HfZrMo4O16 (C2/m, monoclinic) | r2SCAN+D3(BJ) | atomic volume: 14.4 Å3/atom
Co3CuAu4In4 (P2/m, monoclinic) | vdW-DF-cx | density of electronic states g(E) within roughly 0.4 eV on either side of the Fermi level: 0.785 states/eV per atom | spin polarisation in the vicinity of the Fermi level: -45.09 % | highest spin magnetic moment among all atomic sites: 1.028 μB
Ra2ZnTeO6 (Fm-3m, cubic), Ga-for-Zn substitution, 1 of 4 replaced | DFT-r2SCAN | substitution energy: 0.10 eV
Ti2VC3 (I4/mmm, tetragonal), (100) facet, film thickness 9.0 Å | DFT (LDA) (remark: doubtful: it includes the strain energy of another functional's geometry) | E_surf: 3.82 J/m^2
CaLaCo4 (F-43m, cubic) | SOGGA | density of electronic states g(E) within roughly 0.4 eV on either side of the Fermi level: 1.369 states/eV per atom | spin polarisation in the vicinity of the Fermi level: -52.56 % | highest spin magnetic moment among all atomic sites: 0.916 μB
PbCuF4 (C2/m, monoclinic) | SevenNet-l3i5 (machine-learned potential) | atomic volume: 16.0 Å3/atom
Rb3KNa2Li2Te4 (Fmm2, orthorhombic) | DFT-PBEsol | K2NaLiTe2–Rb2NaLiTe2 mixing energy (P-4m2 endmembers as reference): 1.659 meV per atom
TaSi2 (tantalum disilicide) (P3212, trigonal), K-for-Ta substitution, 1 of 9 replaced | DFT-r2SCAN | density of electronic states g(E) within roughly 0.4 eV on either side of the Fermi level: 0.275 states/eV per atom
ZrMnRh2 (Fm-3m) | DFT-HSE06 | magnetization M: 1.26 μB per atom
Sc2ZrNi4Si4 (Immm, orthorhombic), Pb-for-Si substitution (6-fold site), 1 of 16 replaced | HSE12s | density of electronic states g(E) within roughly 0.4 eV on either side of the Fermi level: 0.396 states/eV per atom
CuRh2Sn2 (Pmma, orthorhombic), neutral Cu antisite on the Rh site (11-fold site), supercell of 30 atoms | DFT-r2SCAN | average outward displacement of the defect's nearest neighbors: -0.024 Å | largest host-atom relaxation distance: 0.099 Å
Sc2Nb3C4 (C2/m, monoclinic) | DFT-r2SCAN | density of electronic states g(E) within roughly 0.4 eV on either side of the Fermi level: 0.324 states/eV per atom
BiSb5Se3Te6 (P3m1, trigonal), neutral Se interstitial, supercell size: 45 atoms, reference: pure elements | MACE-MPA-0+D3(BJ) (machine-learned potential) | ΔE_f: 1.10 eV
Au8Cu (I4/mmm, tetragonal), (001) facet, film thickness 5.9 Å | DFT-PBEsol | E_surf: 1.29 J/m^2
Mo2SSe2Te (Cm, monoclinic), two-dimensional structure, 1 ML | r2SCAN+rVV10 (remark: doubtful: it includes the strain energy of another functional's geometry) | ΔH_f: -0.61 eV per atom
HfAuZn4 (P6/mmm, hexagonal), (11-20) facet, film thickness 4.3 Å | DFT-PBEsol | E_vac − E_F: 4.34 eV
Ti5Ru6Sb (Immm, orthorhombic), (001) facet, film thickness 6.5 Å | DFT-r2SCAN | density of electronic states g(E) within roughly 0.2 eV on either side of the Fermi level: 0.702 states/eV per atom
Cr23C6 (Fm-3m, cubic), W-for-Cr substitution (12-fold site), 1 of 23 replaced | DFT (LDA) (remark: doubtful: it includes the strain energy of another functional's geometry) | substitution energy: 1.01 eV
Ti4MnRh3 (P4/mmm), (110) surface, 8.4 Å film | DFT-HSE06 | E_vac − E_F: 4.41 eV
Sr3CaAl8 (R3m, rhombohedral), Ba-for-Sr substitution (next to 12 Al, 3 Ca and 1 Sr), 1 of 12 replaced | SCAN+rVV10 | density of electronic states g(E) within roughly 0.4 eV on either side of the Fermi level: 0.520 states/eV per atom
ScCr2Te4 (C2/m, monoclinic), (001) facet, film thickness 6.1 Å | DFT-PBEsol | E_vac − E_F: 4.99 eV
TiWRu3CoNi2 (P-4m2, tetragonal) | PET-OMat-S (machine-learned potential) | TiWRu3Co3–TiWRu3Ni3 mixing energy (P-4m2 endmembers as reference): -5.252 meV per atom
Nb3AsS6 (P21/m) | MVS | computed energy gap: 0.00 eV
CuInTeS (P1) | DFT-HSE06 | ΔH_f: -0.47 eV per atom
MgHfZn (P4/nmm, tetragonal), (100) facet, film thickness 8.0 Å | r2SCAN+SOC | density of electronic states g(E) within roughly 0.2 eV on either side of the Fermi level: 0.601 states/eV per atom
Ru3RhPt2 (P3m1), (11-20) surface, 5.4 Å film | DFT-PBEsol | E_vac − E_F: 4.92 eV
Y6Ge2SbSe3 (P-1, triclinic), neutral Ge vacancy defect, supercell of 36 atoms | HISS | density of electronic states g(E) within roughly 0.4 eV on either side of the Fermi level: 0.250 states/eV per atom
TaNb2MoCo8 (Cm), neutral Co vacancy (site 1 of 4), 36-atom cell | DFT-HSE06 | density of electronic states g(E) within roughly 0.4 eV on either side of the Fermi level: 0.496 states/eV per atom | spin polarisation in the vicinity of the Fermi level: 13.38 %
MgRh3B (Amm2) | DFT-r2SCAN | density of electronic states g(E) within roughly 0.4 eV on either side of the Fermi level: 0.626 states/eV per atom
AuIn (P63/mmc, hexagonal) | OFR2 | density of electronic states g(E) within roughly 0.2 eV on either side of the Fermi level: 0.424 states/eV per atom | mean carrier speed at the Fermi energy: 10.24 10⁵ m/s
Mg3Y3Zn2Al (P-62m), (10-10) surface, 13.1 Å film | DFT-HSE06 (remark: doubtful: it includes the strain energy of another functional's geometry) | E_surf: 1.30 J/m^2
CrAl7 (Fm-3m, cubic), neutral Cr antisite on the Al site (next to 12 Al), supercell of 32 atoms | DFT-HSE06 | density of electronic states g(E) within roughly 0.4 eV on either side of the Fermi level: 0.340 states/eV per atom | spin polarisation in the vicinity of the Fermi level: 8.78 % | highest spin magnetic moment among all atomic sites: 3.662 μB